Calculated properties

With PBEsol, we obtain for the (110) face of Hf₄CuZn [P4/mmm] (8.9 Å thick) a surface formation energy of 2.06 J m⁻².

With PBEsol, we obtain for the (100) surface of RbTl2F7 [Cmmm] (6.9 Å film) an electron affinity (EA) of 6.19 eV.

With r2SCAN, we obtain for Cl substituting for S (4-fold site) in LaScNiS3 [P21/m] (1 in 12) a lattice constant a of 7.794 Å, a unit-cell edge length b of 3.813 Å, a unit-cell parameter c of 8.322 Å, an average bond length at the dopant site (4 nearest neighbors) of 2.957 Å and a change in cell volume per atom of 1.288 %.

With r2SCAN, we obtain for Sn substituting for Al (site 3 of 7) in Al7P2AsSb4 [R3m] (1 in 28) a lattice constant a of 4.187 Å, a unit-cell parameter c of 71.92 Å, an average bond length at the dopant site (4 nearest neighbors) of 2.791 Å and a change in cell volume per atom of 0.747 %.

Calculations on CaY₂Al₉ [R-3m] with r2SCAN yield a DOS near EF (about ±0.4 eV) of 0.424 states/eV per atom.

With PET-OMAD-S (machine-learned potential), we obtain for ordered AlP₀.₅As₀.₅ [P2₁/m] a volume of 22.4 Å³/atom.

With PBEsol+DMFT, we obtain for Pd_Si (site 6 of 8) in 24R-carborundum (3.12% Pd doping) a largest lasting magnetic moment of any d shell in the paramagnetic regime of 0.112 Bohr magnetons and a max. d-shell μ_inst of 0.977 Bohr magnetons.

With optB88-vdW, we obtain for Ba₃FeTa₂O₉ [P-3m1] a DOS near EF (about ±0.4 eV) of 0.219 states/eV per atom, a spin polarization near the Fermi level of -100 % and a largest on-site spin moment of 3.610 Bohr magnetons.

Calculations on Se_S (site 2 of 3) in diarsenic pentasulfide [C2/c] (5% Se doping) with DD-r2SCANH yield a theoretical maximum gap around the Fermi energy of 2.321 eV and a theoretical electronic gap between occupied and empty levels of 2.321 eV. In the lab, undoped As2S5 (amorphous) shows an optical gap of 2.2 eV (optical absorption edge).

With PBE0, we obtain for Cl_I in LaFBrI [R3m] (1 out of 7) a theoretical maximum gap around the Fermi energy of 4.970 eV and a theoretical electronic gap between occupied and empty levels of 4.970 eV.

Calculations on the (11-20) surface of Sc2CS [P63/mmc] (8.5 Å film) with r2SCAN yield a theoretical band gap of 0.50 eV.

Calculations on CaSn2O3 [Pnma] with HSE06+D3 yield a volume of 18.2 Å³/atom.